W self-diffusion along the Σ19 (116)[1-10] symmetric tilt grain boundary in bcc W; DFT (r2SCAN) (remark: this method missed its lab check; may depend on the cell's width); activation energy in the easiest direction minus the bulk value -3.70 eV